Computed values

compound; symmetry; system; theory; remark; result
monoclinic ZnCd3TeSSe2; Pm; periodic 1/1 multilayer; DFT-PBEsol; -; highest zone-centre vibration of the computed cell 288.6 cm⁻¹
monoclinic SnGeSeS; Cm; periodic 2/2 multilayer; PET-OMAD-S (machine-learned potential); -; highest zone-centre vibration of the computed cell 229.9 cm⁻¹
monoclinic BiNa2SbS3Te; Cm; periodic 1/1 multilayer; PET-OMat-S (machine-learned potential); -; highest zone-centre vibration of the computed cell 222.4 cm⁻¹
orthorhombic TiYC4; Pmmm; -; SevenNet-0 (machine-learned potential); -; highest zone-centre vibration of the computed cell 998.4 cm⁻¹
orthorhombic Na2Sb2S3Se; Imm2; -; PET-OMAD-S (machine-learned potential); -; highest zone-centre vibration of the computed cell 259.1 cm⁻¹
rhombohedral TaLi2SbS6; R3; periodic 1/1 multilayer; PET-OMat-S (machine-learned potential); -; highest zone-centre vibration of the computed cell 379.5 cm⁻¹
A-type Y2O3; P-3m1; -; DFT-PBEsol; -; highest zone-centre vibration of the computed cell 504.5 cm⁻¹
trigonal VAl2SbO8; P3m1; periodic 1/1 multilayer; PET-OMat-S (machine-learned potential); -; highest zone-centre vibration of the computed cell 1060 cm⁻¹
Co2Pd2BiSbAs2; Pmm2; 1 + 1 superlattice; PET-OMat-S (machine-learned potential); -; highest zone-centre vibration of the computed cell 251.5 cm⁻¹
Ta2CuAgS4; P3m1; 1 + 1 superlattice; MACE-MPA-0 (machine-learned potential); -; highest zone-centre vibration of the computed cell 417.1 cm⁻¹
Pb2CSn; P63mc; -; SevenNet-0 (machine-learned potential); -; highest zone-centre vibration of the computed cell 445.0 cm⁻¹
monoclinic SnZrGeSiO8; Pm; periodic 1/1 multilayer; rigid-ion Morse (force field); -; highest zone-centre vibration of the computed cell 950.5 cm⁻¹
tetragonal Na2Cs2TeS; P4mm; periodic 1/1 multilayer; DFT-PBE; -; "highest zone-centre vibration of the computed cell 185.8 cm⁻¹; hole mass (harmonic mean over directions) 1.099 m_e; shear modulus (Hill average) 8.88 GPa; Young's modulus (Hill average) 22.65 GPa; Poisson's ratio (Hill average) 0.276; longitudinal speed of sound in a polycrystal 2.818 km/s"
ZnPb4; Ccce; -; PET-OMAD-S (machine-learned potential); -; highest zone-centre vibration of the computed cell 135.7 cm⁻¹
tetragonal SnTaSrBaO6; P4mm; periodic 1/1 multilayer; MACE-MPA-0 (machine-learned potential); -; highest zone-centre vibration of the computed cell 562.0 cm⁻¹
hexagonal MoTiSe2S2; P-6m2; periodic 2/2 multilayer; GFN1-xTB (tight binding); doubtful: it relaxed to a cell whose proportions differ from the given one's by over 8%; highest zone-centre vibration of the computed cell 342.8 cm⁻¹